Computed values

r2SCAN+rVV10 predicts that Pb4Se3Cl2 (P-3m1) has a highest hole effective mass in any crystal direction of 5.00 m0, a vertical energy spacing from the valence band edge to the next band below of 0.68 eV, a minimum energy separation to the next conduction band for states near the CBM of 0.67 eV, a minimum energy spacing between the highest and second-highest valence bands near the band edge of 0.46 eV and an electron effective mass averaged in the layer plane of 0.19 m0.
DFT (r2SCAN) predicts that Rb2Ca(TeO3)2 (R-3m) has a highest hole effective mass in any crystal direction of 7.38 m0, a vertical energy spacing from the valence band edge to the next band below of 0.23 eV, a minimum energy separation to the next conduction band for states near the CBM of 0.39 eV, a minimum energy spacing between the highest and second-highest valence bands near the band edge of 0.10 eV, an energy separation between the CBM and the opposite-spin conduction band edge of 0.00 eV and an energy separation between the VBM and the opposite-spin valence band edge of 0.00 eV.
DFT (r2SCAN) gives Cs3TlCl4 (Pm-3m) a highest hole effective mass in any crystal direction of 0.808 m0, a vertical energy spacing from the valence band edge to the next band below of 0.92 eV, an average effective mass of the heavier carrier of 0.85 m0 and a heavier-to-lighter carrier mean effective mass ratio of 1.05.
r2SCAN+rVV10 gives KCaICl2 (Cmcm) (remark: or more) a highest hole effective mass in any crystal direction of 50 m0.
r2SCAN+rVV10 gives InOI (Pmmn) a highest hole effective mass in any crystal direction of 45.2 m0, a vertical energy spacing from the valence band edge to the next band below of 0.15 eV, a minimum energy separation to the next conduction band for states near the CBM of 2.07 eV, a minimum energy spacing between the highest and second-highest valence bands near the band edge of 0.00 eV and an electron effective mass averaged in the layer plane of 0.24 m0.
r2SCAN+rVV10 gives Rb2PbO2 (P-1) a highest hole effective mass in any crystal direction of 13.73 m0, a vertical energy spacing from the valence band edge to the next band below of 0.34 eV, a minimum energy separation to the next conduction band for states near the CBM of 0.57 eV, a minimum energy spacing between the highest and second-highest valence bands near the band edge of 0.09 eV, an energy separation between the CBM and the opposite-spin conduction band edge of 0.00 eV and an energy separation between the VBM and the opposite-spin valence band edge of 0.00 eV.
DFT (r2SCAN) predicts that 2H-LiTaS2 (P6_3/mmc) has a highest hole effective mass in any crystal direction of 0.58 m0, a vertical energy spacing from the valence band edge to the next band below of 1.05 eV, a minimum energy separation to the next conduction band for states near the CBM of 0.55 eV, a minimum energy spacing between the highest and second-highest valence bands near the band edge of 0.72 eV, an energy separation between the CBM and the opposite-spin conduction band edge of 0.00 eV and an energy separation between the VBM and the opposite-spin valence band edge of 0.00 eV.
DFT (r2SCAN) gives SbOI (P4/nmm) a highest hole effective mass in any crystal direction of 5.17 m0, a vertical energy spacing from the valence band edge to the next band below of 0.35 eV, a minimum energy separation to the next conduction band for states near the CBM of 0.56 eV, a minimum energy spacing between the highest and second-highest valence bands near the band edge of 0.11 eV, an energy separation between the CBM and the opposite-spin conduction band edge of 0.00 eV and an energy separation between the VBM and the opposite-spin valence band edge of 0.00 eV.
r2SCAN+rVV10 gives AcCrS3 (Imma) a highest hole effective mass in any crystal direction of 2.52 m0, a vertical energy spacing from the valence band edge to the next band below of 0.27 eV, a minimum energy separation to the next conduction band for states near the CBM of 0.23 eV and a minimum energy spacing between the highest and second-highest valence bands near the band edge of 0.18 eV.
r2SCAN+rVV10 predicts that AgZnGaTe3 (C222_1) has a highest hole effective mass in any crystal direction of 0.57 m0, a vertical energy spacing from the valence band edge to the next band below of 0.03 eV, a minimum energy separation to the next conduction band for states near the CBM of 0.69 eV, a minimum energy spacing between the highest and second-highest valence bands near the band edge of 0.01 eV, an energy separation between the CBM and the opposite-spin conduction band edge of 0.00 eV and an energy separation between the VBM and the opposite-spin valence band edge of 0.00 eV.
DFT (r2SCAN) gives TlBiMo2O8 (Pccm) a highest hole effective mass in any crystal direction of 14.98 m0, a vertical energy spacing from the valence band edge to the next band below of 0.27 eV, a minimum energy separation to the next conduction band for states near the CBM of 0.11 eV, a minimum energy spacing between the highest and second-highest valence bands near the band edge of 0.17 eV, an energy separation between the CBM and the opposite-spin conduction band edge of 0.00 eV and an energy separation between the VBM and the opposite-spin valence band edge of 0.00 eV.
r2SCAN+rVV10 predicts that Cs2TlSbI6 (R-3) has a highest hole effective mass in any crystal direction of 0.25 m0, a vertical energy spacing from the valence band edge to the next band below of 1.31 eV, a minimum energy separation to the next conduction band for states near the CBM of 0.00 eV, a minimum energy spacing between the highest and second-highest valence bands near the band edge of 1.20 eV, a highest conduction- or valence-band effective mass m* in any direction of 0.42 m0 and a larger of the electron and hole density-of-states effective masses of 0.80 m0.
DFT (r2SCAN) gives α-TeO2 (P41212) a highest hole effective mass in any crystal direction of 2.43 m0, a smallest direct gap between the top two valence bands near the band edge of 0.50 eV and a minimum energy separation to the next conduction band for states near the CBM of 0.71 eV.
r2SCAN+rVV10 predicts that Cd7Se6Cl2 (P-4m2) has a highest hole effective mass in any crystal direction of 49.44 m0, a vertical energy spacing from the valence band edge to the next band below of 0.00 eV, a minimum energy separation to the next conduction band for states near the CBM of 0.92 eV, a minimum energy spacing between the highest and second-highest valence bands near the band edge of 0.00 eV and an electron effective mass averaged in the layer plane of 0.13 m0.
r2SCAN+rVV10 predicts that Ba2TiSnO6 (Fm-3m) has a highest hole effective mass in any crystal direction of 1.90 m0, a vertical energy spacing from the valence band edge to the next band below of 0.00 eV, a minimum energy separation to the next conduction band for states near the CBM of 0.00 eV, a minimum energy spacing between the highest and second-highest valence bands near the band edge of 0.00 eV, an average effective mass of the heavier carrier of 3.58 m0 and a heavier-to-lighter carrier mean effective mass ratio of 1.89.
DFT (r2SCAN) gives ThWO4(TeO3) (P2_1/c) a highest hole effective mass in any crystal direction of 2.99 m0, a vertical energy spacing from the valence band edge to the next band below of 0.51 eV, a minimum energy separation to the next conduction band for states near the CBM of 0.00 eV, a minimum energy spacing between the highest and second-highest valence bands near the band edge of 0.19 eV, an energy separation between the CBM and the opposite-spin conduction band edge of 0.00 eV and an energy separation between the VBM and the opposite-spin valence band edge of 0.00 eV.
DFT (r2SCAN) gives Si2ON2 (Cc) a highest hole effective mass in any crystal direction of 2.27 m0, a vertical energy spacing from the valence band edge to the next band below of 0.70 eV, a minimum energy separation to the next conduction band for states near the CBM of 0.86 eV and a minimum energy spacing between the highest and second-highest valence bands near the band edge of 0.30 eV.
a calculation of effective masses (r2SCAN on HSE06+D3's structure, without spin-orbit coupling) gives ordered HfSe0.5S2.5 (Pm) a highest hole effective mass in any crystal direction of 9.26 m0, a vertical energy spacing from the valence band edge to the next band below of 0.27 eV, a minimum energy separation to the next conduction band for states near the CBM of 0.62 eV, a minimum energy spacing between the highest and second-highest valence bands near the band edge of 0.06 eV, an energy separation between the CBM and the opposite-spin conduction band edge of 0.00 eV and an energy separation between the VBM and the opposite-spin valence band edge of 0.00 eV.
r2SCAN+rVV10 predicts that ordered LiSn0.5Si0.5S2 (I-42m) has a highest hole effective mass in any crystal direction of 0.81 m0, a vertical energy spacing from the valence band edge to the next band below of 0.51 eV, a minimum energy separation to the next conduction band for states near the CBM of 0.47 eV and a minimum energy spacing between the highest and second-highest valence bands near the band edge of 0.21 eV.
r2SCAN+rVV10 predicts that Zn2GaAsTe2 (Imm2) has a highest hole effective mass in any crystal direction of 0.74 m0, a vertical energy spacing from the valence band edge to the next band below of 0.03 eV, a minimum energy separation to the next conduction band for states near the CBM of 0.90 eV, a minimum energy spacing between the highest and second-highest valence bands near the band edge of 0.00 eV, an energy separation between the CBM and the opposite-spin conduction band edge of 0.00 eV and an energy separation between the VBM and the opposite-spin valence band edge of 0.00 eV.
DFT (r2SCAN) gives SrIn2P2 (P6_3/mmc) a highest hole effective mass in any crystal direction of 0.61 m0, a vertical energy spacing from the valence band edge to the next band below of 1.09 eV, a minimum energy separation to the next conduction band for states near the CBM of 0.67 eV and a minimum energy spacing between the highest and second-highest valence bands near the band edge of 0.97 eV.
r2SCAN+rVV10 gives Mg2AsI (R-3m) a highest hole effective mass in any crystal direction of 15.49 m0, a vertical energy spacing from the valence band edge to the next band below of 0.00 eV and an electron DOS effective mass m*_DOS (limited) of 0.60 m0.
r2SCAN+rVV10 predicts that BaMg2Sb2 (P-3m1) has a highest hole effective mass in any crystal direction of 0.66 m0, a vertical energy spacing from the valence band edge to the next band below of 0.00 eV, a minimum energy separation to the next conduction band for states near the CBM of 1.44 eV, a minimum energy spacing between the highest and second-highest valence bands near the band edge of 0.00 eV, an energy separation between the CBM and the opposite-spin conduction band edge of 0.00 eV and an energy separation between the VBM and the opposite-spin valence band edge of 0.00 eV.
DFT-PBE gives NaSiP (R3m) a highest hole effective mass in any crystal direction of 1.87 m0, a density of states effective mass of holes mdh of 3.55 m0, a vertical energy spacing from the valence band edge to the next band below of 2.34 eV, a minimum energy spacing between the highest and second-highest valence bands near the band edge of 1.59 eV and a p-type Nv*K* of 19.2.